Compound & Symmetry & Case & Theory & Remark & Formation energy [eV] \\
\hline
ordered In0.5Ga0.5As & Pm, monoclinic & neutral Ga self-interstitial (Ga_i), 32-atom supercell, elemental reference states & LDA & doubtful: it includes the strain energy of another functional's geometry & 1.40 \\